Calculated properties

Crystal & Space group & Case & Method & Remark & Net spin moment of the cell [μB] & Largest spin moment on one atom [μB] \\
\hline
Sc4Al3N7 (scandium aluminum nitride) & #12 & V(Al) (q = 0) (site 1 of 2), 42-atom simulation cell & r2SCAN meta-GGA & doubtful: the moment doesn't fit the electron count, so bands are partly filled on this k-mesh & 1.279 & 0.193 \\